Computed values

## SrWS4 (I41/a)
mBEEF results
E_f: -1.09 eV/atom

## tetragonal TaAu (No. 123)
RPA@r2SCAN results
E_f: -0.01 eV/atom

## hexagonal Hf6NiSb2 (No. 189)
DFT (r2SCAN) results
E_f: -0.55 eV/atom

## triclinic WVZrSnS8 (No. 2)
DFT (PBEsol) results
E_f: -0.83 eV/atom

## Cs3TaS2Po2 (Fmm2)
mBEEF results
E_f: -1.07 eV/atom

## tetragonal Pt2NiGa (No. 123)
DFT (PBEsol) results
E_f: -0.45 eV/atom

## SrAu2 (Fd-3m)
SevenNet-l3i5 (machine-learned potential) results
E_f: -0.61 eV/atom

## monoclinic CaPbC4N4S4 (No. 5)
BEEF-vdW results
E_f: -0.29 eV/atom

## trigonal Ba3Hf2ZrO9 (No. 164)
DFT (LDA) results
remark: doubtful: it includes the strain energy of another functional's geometry
E_f: -3.78 eV/atom

## rhombohedral Ge3S2SeTe3 (No. 146)
r2SCAN+rVV10 results
E_f: -0.04 eV/atom

## tetragonal Ru2AgGa4 (No. 139)
DFT (PBEsol) results
E_f: -0.14 eV/atom

## orthorhombic Al2In (No. 59)
AM05+SOC results
remark: doubtful: it includes the strain energy of another functional's geometry
E_f: 0.13 eV/atom